Computed values

Crystal, Space group, Case, Theory, Magnetic moment per atom [μB/atom]
MgCd2CuO4, Cmmm, -, LDA, 0.00
TiTaO4, P2/c, "(001) surface, 10.0 Å film", optB88-vdW, 0.14
PdNi4, -, "slab model of the (110) surface, about 9 Å thick ({100} on the underlying cubic axes), with Pt for the outermost Pd", PBEsol, 0.63
ordered Mn2Co3Si0.5Ge0.5, Amm2, -, TASK, 1.66